DFT results

(100)-oriented orthorhombic Hf4CN surface (space group Cmmm), 15.2 Å film | DFT (PBE) | work function 3.58 eV
monoclinic intermetallic FeNi4 (space group C2/m) | DFT (PBE) | lattice constant a 8.297 Å | lattice constant b 2.491 Å | lattice constant c 6.134 Å | density 8.737 g/cm³ | mean distance to the nearest neighbour 2.490 Å | β of the conventional cell 119.3 ° [lab value: Fe0.2Ni0.8 (alloy, fcc, Fm-3m): density = 8.65 g/cm³ (298 K)]